Compound, Space group, Case, Functional, Remark, Result
trigonal Nb2HfCN2, P-3m1, "substitutional Zr impurity at the Hf site, 1/4 substitution", optB86b-vdW, -, density of states N(E) averaged over approximately EF ± 0.4 eV 0.363 states/eV per atom
tetragonal Al2RhRu, P4/mmm, "neutral missing Ru atom, simulation box of 32 atoms", DFT (r2SCAN), doubtful, density of states N(E) averaged over approximately EF ± 0.4 eV 0.332 states/eV per atom
Ca3Hg3As2P, P-6, -, DFT (PBE), -, density of states N(E) averaged over approximately EF ± 0.4 eV 0.388 states/eV per atom
tetragonal Pb2SnLa, P4/mmm, -, vdW-DF, -, density of states N(E) averaged over approximately EF ± 0.4 eV 0.614 states/eV per atom
A15 SnTa3, -, -, DFT (PBEsol), "doubtful: the average over energy may be far from the value at the Fermi level itself, and can even change the other way", density of states N(E) averaged over approximately EF ± 0.4 eV 0.917 states/eV per atom
tetragonal BiMgLi2, P4/mmm, -, WC, -, density of states N(E) averaged over approximately EF ± 0.4 eV 0.248 states/eV per atom
Hf3Nb2Al3, P63/mcm, "Sc substituting for Nb, 12.5% Sc", rev-vdW-DF2, -, density of states N(E) averaged over approximately EF ± 0.4 eV 0.772 states/eV per atom
tetragonal MoSiC2, P-4m2, "substitutional B impurity at the C site, 25% B substitution", DFT (PBE), -, density of states N(E) averaged over approximately EF ± 0.4 eV 0.592 states/eV per atom
ZrTi4N5, R-3m, "neutral B interstitial, 40-atom cell", WC, -, density of states N(E) averaged over approximately EF ± 0.4 eV 0.379 states/eV per atom
cubic SnTaBa2O6, Fm-3m, -, rSCAN, -, density of states N(E) averaged over approximately EF ± 0.4 eV 0.169 states/eV per atom
orthorhombic Pt3Ru5, Pmm2, "neutral missing Ru atom (site 4 of 5), simulation box of 32 atoms", DFT (r2SCAN), -, density of states N(E) averaged over approximately EF ± 0.4 eV 1.139 states/eV per atom
orthorhombic FeW2B2, Immm, -, DFT (PBE), -, density of states N(E) averaged over approximately EF ± 0.4 eV 0.590 states/eV per atom
trigonal NiHf6Sb2, P31m, "neutral missing Hf atom (14-fold site), simulation box of 27 atoms", DFT (r2SCAN), -, density of states N(E) averaged over approximately EF ± 0.4 eV 0.658 states/eV per atom
rhombohedral Hf2Ti3C2N3, R3m, "neutral missing C atom (site 2 of 2), simulation box of 40 atoms", DFT (PBEsol), -, density of states N(E) averaged over approximately EF ± 0.4 eV 0.314 states/eV per atom
tetragonal Ni2ScSi2, I4/mmm, "substitutional Co impurity at the Ni site, 25% Co substitution", WC, -, density of states N(E) averaged over approximately EF ± 0.4 eV 0.663 states/eV per atom; degree of spin polarisation around EF 0.13 %; total spin moment ms of the cell 0.844 Bohr magnetons; highest spin magnetic moment among all atomic sites 0.498 Bohr magnetons
tetragonal Ni2Fe3, P4/mmm, "substitutional Co impurity at the Ni site (site 2 of 2), 12.5% Co substitution", DFT (PBE), -, density of states N(E) averaged over approximately EF ± 0.4 eV 0.880 states/eV per atom; degree of spin polarisation around EF -38.93 %; total spin moment ms of the cell 36.76 Bohr magnetons; highest spin magnetic moment among all atomic sites 2.645 Bohr magnetons